| formula | symmetry | case | functional | ¹⁴N principal hyperfine coupling constant (smallest in magnitude) [MHz] | intermediate-magnitude principal value of the ¹⁴N hyperfine tensor [MHz] | largest-magnitude principal component of the nitrogen-14 hyperfine interaction [MHz] | core polarisation term of the ¹⁴N isotropic HFCC [MHz] |
|---|---|---|---|---|---|---|---|
| hexagonal boron nitride | - | B-on-N antisite defect paired with a B-on-N antisite defect (B_N–B_N), at the measured lattice, charge -1, spin 1/2, about Cs symmetry, nucleus: N with 3 B at 1.44 to 1.45 Å, 3.61 Å from the atom with the most spin, mean of 2 alike | hybrid DFT (HSE06) | 0.92 | 0.95 | 2.25 | -0.35 |
| wurtzite AlN | P63mc | Ir on Al's site, charge 0, spin 1, about C3v symmetry, nucleus: N with 4 Al at 1.87 to 1.90 Å, 4.79 Å from the atom with the most spin, mean of 6 alike | hybrid DFT (HSE06) | 0.96 | 0.98 | 1.83 | -0.22 |
| wurtzite gallium nitride | P63mc | Cd on the Ga site paired with In on the Ga site (Cd_Ga–In_Ga), charge +1, spin 1, about C1 symmetry, nucleus: N with 3 Ga at 1.93 to 1.95 Å and 1 Cd at 2.20 Å, 3.54 Å from the atom with the most spin | hybrid DFT (HSE06) | -2.01 | -3.27 | 26.8 | -10.7 |